DFT results

crystal  space group  theory  remark  relative energy vs. the P3m1 ordering with 7% heteroatomic pairs [meV per atom]
TaW2Mo2C5  P-6m2  PBE  doubtful: it includes the strain energy of another functional's geometry  0.106
trigonal W2SeTe3  No. 164  r²SCAN  doubtful: it includes the strain energy of another functional's geometry  1.082